| Crystal | Space group | System | Functional | Remark | Defect formation energy [eV] |
|---|---|---|---|---|---|
| Al3 In1 O6 | R3, no. 146 | neutral aluminum vacancy (V_Al) (site 2 of 3), 40-atom supercell, elemental reference states | MACE-MPA-0 (machine-learned potential) | - | 10.56 |
| Al1 Cu1 Pt2 | P4/mmm, no. 123 | neutral antisite aluminum on the copper sublattice (Al_Cu), 32-atom supercell, elemental reference states | PBE | - | -1.43 |
| C1 Ge1 Se1 Zn1 | I212121, no. 24 | neutral antisite selenium on the carbon sublattice (Se_C), 32-atom supercell, elemental reference states | MACE-MPA-0 (machine-learned potential) | - | -1.47 |
| HfSnSe4 | P-3m1 | neutral H interstitial, 24-atom cell, from the pure elements | PBE | doubtful: it includes the strain energy of another functional's geometry | 0.76 |
| magnesium metasilicate | R32, no. 155 | neutral magnesium vacancy (V_Mg), 40-atom supercell, elemental reference states | AM05 | doubtful: it includes the strain energy of another functional's geometry | 7.91 |
| Hf2 O8 Ti1 Zr1 | C2/m, no. 12 | neutral hafnium vacancy (V_Hf), 36-atom supercell, elemental reference states | PBE | - | 16.43 |
| Pb1 S2 Sn1 | Amm2, no. 38 | neutral sulfur vacancy (V_S) (5-fold site), 24-atom supercell, elemental reference states | r²SCAN+rVV10+SOC | doubtful: it includes the strain energy of another functional's geometry | 2.34 |
| Mg2 O3 Zn1 | Immm, no. 71 | neutral interstitial lithium atom (Li_i), 30-atom supercell, elemental reference states | MACE-MPA-0+D3(BJ) (machine-learned potential) | - | 1.92 |
| Ge1 Pb1 | F-43m, no. 216 | neutral germanium vacancy (V_Ge), supercell of 32 atoms, under germanium-rich conditions | PBEsol | doubtful | 0.61 |
| C2 Hf1 Ta1 | R-3m, no. 166 | neutral hafnium vacancy (V_Hf), 28-atom supercell, elemental reference states | PBEsol | - | 6.60 |
| Cu2 Ga1 In1 O4 | P-3m1, no. 164 | neutral indium vacancy (V_In), 32-atom supercell, elemental reference states | PET-OMat-S (machine-learned potential) | - | 5.46 |
| Hf3 O8 Zr1 | Amm2, no. 38 | neutral oxygen vacancy (V_O) (site 3 of 6), 24-atom supercell, elemental reference states | r2SCAN | doubtful: it includes the strain energy of another functional's geometry | 6.37 |
| cubic aluminum fluoride | - | neutral fluorine vacancy (V_F), supercell of 32 atoms, under aluminum-rich conditions | PBE | - | 2.03 |
| NbS2 | - | neutral Nb vacancy in a sheet, 36-atom cell, S-rich | LDA | doubtful: it includes the strain energy of another functional's geometry | 3.15 |
| c-silicon | - | neutral interstitial lithium atom (Li_i), 32-atom supercell, elemental reference states | PBEsol | - | 0.11 |
| Cl1 Cr1 O4 Sr2 | Pbcm, no. 57 | neutral interstitial carbon atom (C_i), 32-atom supercell, elemental reference states | r²SCAN+rVV10 | doubtful: it includes the strain energy of another functional's geometry | 3.82 |